{"compound": "rhombohedral AlHfTe₃", "space_group": "R3̄", "method": "HSE06+D3", "calculated Eg (direct) [eV]": 0.98, "calculated density [g cm⁻³]": 6.81, "energy relative to the most stable decomposition products [meV atom⁻¹]": 117}